Computed values

compound & symmetry & case & theory & remark & net spin magnetic moment per cell [Bohr magnetons] & max. atomic spin moment m$_s$ [Bohr magnetons] \\
\hline
LiMnPO$_4$ & Cmcm, #63 & Fe-on-Mn substitution (Fe$_\text{Mn}$), substitution level 1/4 & DFT-PBEsol & not the ground state & 19 & 4.260 \\
Ba$_3$W$_2$O$_9$ & R$\bar{3}$m, #166 & Cs-on-Ba substitution (Cs$_\text{Ba}$) (site 2 of 2), substitution level 1/6 & DFT-r2SCAN & - & 1 & 0.171 \\